{"compound": "one Ti atom filling a single Ir vacancy 4.4 Å beneath the Al/Ir-terminated (110) facet of IrAl", "method": "BEEF-vdW on rescaled rev-vdW-DF2 geometries", "remark": "the same calculation in rev-vdW-DF2 missed its lab check on pure metals", "E_f(Ti_Ir) with respect to solid Ti and Ir [eV]": 1.62}